DFT results

- wurtzite Al0.75Sc0.25N co-doped with Ca (2.08% of cation sites) and Zr (2.08% of cation sites), stress-free, Al34Sc12ZrCaN48 SQS supercell, one configuration: DFT-r2SCAN static dielectric constant perpendicular to c at fixed strain 9.38, ε33^S (static) 12.44
- wurtzite AlN with Zr on 18.8% of the cation sites and compensating vacancies on 6.25% of the cation sites, stress-free, one quasi-random Al36Zr9N48 cell: DFT-HSE06 static dielectric constant perpendicular to c at fixed strain 9.44, ε33^S (static) 16.16
- wurtzite AlN co-doped with Ca (8.33% of cation sites) and Hf (8.33% of cation sites), (0001) thin film under -3% biaxial strain, one quasirandom Al40Ca4Hf4N48 supercell: DFT-r2SCAN (remark: not checked against measurements) static dielectric constant perpendicular to c at fixed strain 8.44, ε33^S (static) 10.33
- indium-doped wurtzite GaN (25% of cation sites), stress-free, Ga36In12N48 SQS supercell, one configuration: DFT-r2SCAN (remark: not checked against measurements) static dielectric constant perpendicular to c at fixed strain 10.47, ε33^S (static) 11.64
- wurtzite AlN co-doped with Mg (33.3% of cation sites) and V (16.7% of cation sites), stress-free, Al24Mg16V8N48 SQS supercell, one configuration: DFT-r2SCAN static dielectric constant perpendicular to c at fixed strain 11.07, ε33^S (static) 13.56
- wurtzite AlN co-doped with Ca (16.7% of cation sites) and Hf (16.7% of cation sites), (0001) thin film under +1% biaxial strain, one quasirandom Al32Ca8Hf8N48 supercell: DFT-PBEsol (remark: not checked against measurements) static dielectric constant perpendicular to c at fixed strain 10.40, ε33^S (static) 13.69
- lutetium-doped wurtzite AlN (8.33% of cation sites), (0001) thin film under +2% biaxial strain, one quasirandom Al44Lu4N48 supercell: r²SCAN+rVV10 (remark: not checked against measurements) static dielectric constant perpendicular to c at fixed strain 8.54, ε33^S (static) 10.52
- wurtzite GaN co-doped with Zn (8.33% of cation sites) and Si (8.33% of cation sites), stress-free, Ga40Zn4Si4N48 SQS supercell, one configuration: r²SCAN+rVV10 (remark: not checked against measurements) static dielectric constant perpendicular to c at fixed strain 9.79, ε33^S (static) 10.88
- dysprosium-doped wurtzite AlN (8.33% of cation sites), stress-free, Al44Dy4N48 SQS supercell, one configuration: r²SCAN+rVV10 static dielectric constant perpendicular to c at fixed strain 8.43, ε33^S (static) 10.18
- AlN (wurtzite), In content 16.7% of all cation sites, adjacent basal planes filled in turn by In, Al40In8N48 cell at its equilibrium lattice parameters: DFT (LDA) static dielectric constant perpendicular to c at fixed strain 8.80, ε33^S (static) 9.97
- wurtzite GaN co-doped with Ca (8.33% of cation sites) and Hf (8.33% of cation sites), stress-free, Ga40Ca4Hf4N48 SQS supercell, one configuration: DFT (LDA) (remark: not checked against measurements) static dielectric constant perpendicular to c at fixed strain 10.55, ε33^S (static) 12.56
- gadolinium-doped wurtzite GaN (50% of cation sites), stress-free, Ga24Gd24N48 SQS supercell, one configuration: r²SCAN+rVV10 (remark: not checked against measurements) static dielectric constant perpendicular to c at fixed strain 14.12, ε33^S (static) 17.38
- wurtzite AlN co-doped with Sr (4.17% of cation sites) and Hf (4.17% of cation sites), stress-free, Al44Sr2Hf2N48 SQS supercell, one configuration: DFT (LDA) static dielectric constant perpendicular to c at fixed strain 8.74, ε33^S (static) 11.24
- erbium-doped wurtzite AlN (33.3% of cation sites), stress-free, Al32Er16N48 SQS supercell, one configuration: DFT (LDA) static dielectric constant perpendicular to c at fixed strain 10.14, ε33^S (static) 13.28
- wurtzite GaN with Y on 4.17% of the cation sites, stress-free, one quasi-random Ga46Y2N48 cell: DFT-PBEsol (remark: not checked against measurements) static dielectric constant perpendicular to c at fixed strain 10.42, ε33^S (static) 11.62
- wurtzite ZnO with In on 4.17% of the cation sites and compensating vacancies on 2.08% of the cation sites, stress-free, one quasi-random Zn45In2O48 cell: DFT-HSE06 (remark: not checked against measurements) static dielectric constant perpendicular to c at fixed strain 8.29, ε33^S (static) 9.76